RhCo [P6̄m2] (+2% biaxial strain in the (0001) plane) was studied in DFT (PBEsol), where its lowest Γ-point phonon frequency excluding acoustic modes (imaginary reported as negative) equals 160.6 cm⁻¹.
Ag3Sb [Pmm2] (-1% uniaxial strain along [001]) was studied in optB88-vdW, where its density of states N(E) averaged over approximately EF ± 0.2 eV equals 0.311 states/eV per atom, its avg. Fermi velocity vF equals 9.023 10⁵ m/s, its E(ε) − E(0) equals 0.102 meV per atom and its uniaxial tensile stress (negative in compression) equals -0.333 GPa.
YScAlN3 [Imm2] was studied in WC, where its calculated Eg (direct) equals 1.018 eV.
Within HSE06@PBE, ordered In₀.₂₅Ga₀.₂₅Al₀.₅N [Cm] (+2% biaxial strain in the (001) plane) is found to have a calculated Eg (direct) of 2.755 eV.
Co₃ZnSi₅ [P3m1] (+1.2% biaxial strain in the (0001) plane) was studied in DFT (PBE), where its average volume per atom equals 13 Å³ per atom.
Within DFT (PBE), Ta₇Fe₆B₂C₆ [P6/m] is found to have a magnetization M of 0.2 μB/atom.
Within MACE-MPA-0 (machine-learned potential), barium monoferrite (BaFe₂S₄) (+2.4% biaxial strain in the (001) plane) is found to have an E(ε) − E(0) of 5.245 meV per atom and a mean in-plane stress σ∥ (positive = tensile) of 1.588 GPa.
ordered Sn₀.₂₅Ge₀.₂₅Si₀.₅O₂ [C2] (-1% biaxial strain in the (010) plane) was studied in DFT (r2SCAN), where its E(ε) − E(0) equals 0.651 meV per atom and its mean in-plane stress σ∥ (positive = tensile) equals -0.374 GPa.